Calculations on K3Na3Sb2AsH3 in R3 with GGA-PBEsol yield a longitudinal wave speed c_L in a polycrystal of 3.082 km/s, a speed of sound (shear waves, polycrystal) of 1.639 km/s and an elastic-constant Debye temperature T_D of 182.5 K.
Calculations on Nb3Au in Pm-3n (-0.5% biaxial strain in the (110) plane) with HSE06 hybrid DFT yield an electronic DOS in a window of about ±0.2 eV centered on the Fermi energy of 1.255 states/eV per atom, a total energy per atom referenced to zero strain of 0.461 meV/atom and a mean in-plane stress σ_∥ (positive = tensile) of -1.091 GPa.
Calculations on lanthanum lutetium oxide in #156 (at 12 GPa) with GGA-PBEsol yield a ΔV/V_0 of -7.483 %.
Calculations on K2Rb2SeTe in R3m with GGA-PBEsol yield a speed of sound (shear waves, polycrystal) of 1.488 km/s and an elastic-constant Debye temperature T_D of 141.2 K.
With r2SCAN meta-GGA, we obtain for CuNbO3 in C2/m (+3% biaxial strain in the (100) plane) (remark: doubtful) a mean high-frequency relative permittivity of 5.620 and a n_∞ (orientational average) of 2.371.
Calculations on intermetallic Ti2MoSn in #123 with PET-OMat-S (machine-learned potential) yield a formation energy from the elements of -0.31 eV per atom.
With GGA-PBEsol, we obtain for intermetallic W2RuAl3 in #194 a resistivity ρ at 300 K of 37.2 micro-ohm cm.
With mBEEF, we obtain for TaNbCN in Pmn21 (remark: doubtful: it includes the strain energy of another functional's geometry) a formation energy from the elements of -0.81 eV per atom.
With SG4, we obtain for the barium aluminum tin oxide BaAl2SnO6 in #164 a mean high-frequency relative permittivity of 4.109 and a n_∞ (orientational average) of 2.027.
With r²SCAN+D3(BJ), we obtain for calcium perrhenate in #164 a formation energy from the elements of -2.17 eV per atom.
Calculations on the hafnium titanium telluride HfTi2Te6 in #162 with DFT-LDA yield a formation energy from the elements of -0.75 eV per atom.
Calculations on intermetallic Ta2AgCu5 in #123 with r2SCAN meta-GGA yield a volumetric mass density of 11.99 g cm⁻³, a nearest-neighbor distance averaged over all atoms of 2.589 Å, a cell parameter a of 4.260 Å, a c of 6.010 Å and a mean distance between the copper site and the 12 closest atoms of 2.728 Å.
Calculations on Heusler AlZnCu2 with GGA-PBEsol yield an average volume per atom of 12.5 Å3/atom.
In the lab, Mg2GeO4 (spinel, Fd-3m) shows an optical gap of 5.1 eV (film, spectroscopic ellipsometry). Calculations on magnesium orthogermanate in #74 with HSE06 hybrid DFT yield a computed E_g (direct) of 5.064 eV.
With DFT-LDA, we obtain for intermetallic Al2Ru in #123 an average volume per atom of 13.5 Å3/atom.
With GGA-PBEsol, we obtain for the indium aluminum gallium telluride In2AlGaTe6 in #1 a volumetric mass density of 5.508 g cm⁻³, a nearest-neighbor distance averaged over all atoms of 2.642 Å, a cell parameter a of 7.378 Å, a b of 7.378 Å, a c of 7.426 Å and a mean radius of the first coordination shell around the tellurium site of 2.730 Å.
With GGA-PBEsol, we obtain for scandium(III) sulfide in #148 (at 2 GPa) a minimum optical phonon frequency ω_min at the Γ point (imaginary modes negative) of 123.8 cm^-1, a mean high-frequency relative permittivity of 8.493, a n_∞ (orientational average) of 2.914 and an optical birefringence (extraordinary minus ordinary) of -0.126.
Calculations on ScZn3GaO6 in R3m with r2SCAN meta-GGA yield a formation energy from the elements of -2.24 eV per atom.
Calculations on the yttrium scandium indium nitride YScIn2N4 in #25 (-3% uniaxial strain along [001], other dimensions held) with GGA-PBEsol yield a total energy per atom referenced to zero strain of 12.66 meV/atom and a uniaxial tensile stress (negative in compression) of -10.95 GPa.
With HSE06 hybrid DFT, we obtain for Al3NPAs in #44 (at 5 GPa) a computed electronic band gap of 1.31 eV.
With r2SCAN meta-GGA, we obtain for the titanium iron phosphide Ti2Fe3P2 in #160 a formation energy from the elements of -0.59 eV per atom.
With r2SCAN meta-GGA, we obtain for the lithium copper bismuth sulfide LiCu2BiS4 in #121 (-0.75% biaxial strain in the (001) plane) (remark: without LO-TO splitting) a highest optical phonon frequency at Γ of 415 cm^-1.
With r2SCAN meta-GGA, we obtain for rocksalt magnesium telluride (at 2 GPa) a mean phonon thermal conductivity κ_ph at a temperature of 300 K of 7.314 W/mK and an isotropic average of the lattice thermal conductivity tensor at 300 K in the absence of isotopic disorder of 7.490 W/mK.
Calculations on the barium strontium vanadium oxide BaSrV2O7 in #5 with r²SCAN+D3(BJ) yield an average volume per atom of 17.1 Å3/atom.
With PET-OMAD-S (machine-learned potential), we obtain for AlBP2 in #156 a mean phonon thermal conductivity κ_ph at a temperature of 300 K of 58.38 W/mK, a lattice thermal conductivity κ_⊥ (normal to c) at 300 K of 61.33 W/mK, a κ_L,c(300 K) of 52.49 W/mK and an isotropic average of the lattice thermal conductivity tensor at 300 K in the absence of isotopic disorder of 59.28 W/mK.
Calculations on AlGa4AsSb4 in #160 with TPSS yield an electronic DOS in a window of about ±0.2 eV centered on the Fermi energy of 0.034 states/eV per atom.
Calculations on RbKBaSrCl6 in R3 with GGA-PBEsol yield an average volume per atom of 34.9 Å3/atom.
In experiments on unstrained CuCrO2 (R-3m), the band gap is 3.2 eV. With PBEsol+DMFT, we obtain for CuCrO2 in Cmcm (-3% uniaxial strain along [100]) a computed electronic band gap of 1.78 eV.
With r2SCAN meta-GGA, we obtain for the manganese cadmium telluride MnCd3Te4 in #215 (remark: not the ground state) an average electron effective mass of 0.09 m_e.
Calculations on Ag4O3 in I41/amd with MACE-MPA-0 (machine-learned potential) (remark: without LO-TO splitting) yield a highest optical phonon frequency at Γ of 483 cm^-1.
Calculations on the strontium lead sulfide Sr3PbS4 in #221 with GGA-PBEsol yield a longitudinal wave speed c_L in a polycrystal of 4.580 km/s, a speed of sound (shear waves, polycrystal) of 2.630 km/s and an elastic-constant Debye temperature T_D of 292.1 K.
With HSE06 hybrid DFT, we obtain for GeSi6C7 in #119 a computed electronic band gap of 2.24 eV.